First-principles data

PET-OMat-S (machine-learned potential) gives TaZr5 (space group P-62m, No. 189) (in the unit cell of Ti5Ta) a lowest zone-center optical phonon frequency (negative if imaginary) of -106.4 cm^-1.
LDA gives PdSb2Sn (space group Cmmm, No. 65) a lowest zone-center optical phonon frequency (negative if imaginary) of 64.93 cm^-1.
HSE06 predicts that CuNb4 (space group C2/m, No. 12) has a lowest zone-center optical phonon frequency (negative if imaginary) of 81.53 cm^-1.
r2SCAN predicts that full-Heusler Fe2SiTi has a lowest zone-center optical phonon frequency (negative if imaginary) of 313.6 cm^-1.